Compound; Space group; Case; Method; Remark; Result
alpha-MgSO4; -; -2.25% uniaxial strain along [010]; SCAN; -; computed direct band gap 6.702 eV
KNa5S6; Amm2; -; GGA-PBE; doubtful: it includes the strain energy of another functional's geometry; E_f -0.82 eV atom⁻¹